First-principles data

formula & case & theory & remark & result \\
\hline
OH-terminated amorphous SiO$_{2}$ (4.1 OH nm⁻²) & reaction [C8H17O3P]H* + HfCl4 → [C8H17O3P]HfCl3* + HCl at a full inhibitor layer of octylphosphonic acid (bound by OctPO3H2 + OH* → PC8H18O3* + H2O; 4.1 per nm²), 1.45 nm² supercell, gas pressure 10 Pa & transition-state theory on optB88-vdW//r2SCAN+rVV10 & not checked against measurements; a chelated product may be lower; a higher saddle may lie on the way; from a constrained structure, not a true saddle; one patch of a glass that a learned potential made; the separated products may be too high; the slab has a lower form; the top may be a constrained point on the way into the layer; with estimated vibrations & lg(r$_{net}$ / s⁻¹) per site, competing pathways excluded, T = 150 °C -0.7; lg(r$_{net}$ / s⁻¹) per site, competing pathways excluded, T = 250 °C -0.7; lg(r$_{net}$ / s⁻¹) per site, competing pathways excluded, T = 350 °C -0.6 \\
aminated monoclinic HfO2(001), with 3.8 bridging NH2 and 3.8 bridging OH per nm² & reaction N-H* + HfCl4 → N-HfCl3* + HCl, 1.06 nm² cell, gas at 10 Pa & transition-state theory on HSE06-D3(BJ)//r2SCAN+rVV10 & r2SCAN+rVV10 missed its lab check on sticking probabilities; the slab has a lower form; with estimated vibrations & lg(r$_{net}$ / s⁻¹) per site, competing pathways excluded, T = 150 °C -3.3; lg(r$_{net}$ / s⁻¹) per site, competing pathways excluded, T = 250 °C -0.3; lg(r$_{net}$ / s⁻¹) per site, competing pathways excluded, T = 350 °C 1.8; lg(r$_{net}$ / s⁻¹) per site, competing pathways excluded, T = 450 °C 3.2 \\
clean TiN (100) facet & reaction AlHMe2 → C2H6Al* + H* (by C-H scission, on the surface's metal atoms; AlHMe2 = hydridodimethylaluminium) at a full inhibitor layer of butanethiol (bound by BuSH → C4H9S* + ½ H2; 5.6 per nm²), 1.78 nm² supercell, gas pressure 10 Pa & transition-state theory on rev-vdW-DF2//r2SCAN+rVV10 & not checked against measurements; an unconfirmed saddle; assumes that the H is carried off; its electronic state is in doubt; other bonds change too; the inhibitors move aside, over an unknown barrier; the reference layer relaxed to a lower form; with estimated vibrations & lg(r$_{net}$ / s⁻¹) per site, competing pathways excluded, T = 150 °C -24.6; lg(r$_{net}$ / s⁻¹) per site, competing pathways excluded, T = 250 °C -20.4; lg(r$_{net}$ / s⁻¹) per site, competing pathways excluded, T = 350 °C -17.5 \\